DFT results

r²SCAN+rVV10 predicts that the (100) surface of Tl₂CdSnTe₄ in I-42m, #121 (slab thickness = 8.7 Å) (remark: doubtful: it includes the strain energy of another functional's geometry) has a surface formation energy of 0.30 J m⁻². DFT-PBE predicts that the (11-20) surface of potassium lutetium tetrafluoride in R-3m, #166 (slab thickness = 7.8 Å) has a surface formation energy of 0.31 J m⁻². As measured, Fe (phase not stated) has a mean surface energy of 2.08 J/m² (at the melting point). DFT-PBE gives the (111) surface of iron in Fm-3m, #225 (slab thickness = 11.8 Å) (remark: doubtful: it includes the strain energy of another functional's geometry) a surface formation energy of 2.79 J m⁻². DFT-r2SCAN predicts that the (001) surface of C49 TiSi2 in Cmcm (8.9 Å film) has a surface formation energy of 1.69 J m⁻².